Calculated properties

* HfZrS2TeSe, sheet: DFT-r2SCAN ionization potential (IP) 5.54 eV
* GaAl2P3 (I-4m2), (100) surface, 7.7 Å film: DFT-PBEsol ionization potential (IP) 5.63 eV